According to transition-state theory on HSE06-D3(BJ)//r2SCAN+rVV10, the reaction [C4H9O3P]H* + RuO4 → [C4H9O3P]ORuO2(OH)* at a full inhibitor layer of butylphosphonic acid (bound by BuPO3H2 + OH* → PC4H10O3* + H2O; 3.4 per nm²), less one molecule per cell, on a-SiO2 slab with 4.1 surface OH per nm² (in-plane cell area 1.45 nm², pressure of the gas 10 Pa) (remark: not checked against measurements; its electronic state is in doubt; one patch of a glass that a learned potential made; the slab has a lower form; with estimated vibrations) has a log10 of the net rate per site in s⁻¹, ignoring competing reactions (150 °C) of -4.5, a log10 of the net rate per site in s⁻¹, ignoring competing reactions (250 °C) of -3.5 and a log10 of the net rate per site in s⁻¹, ignoring competing reactions (350 °C) of -2.8.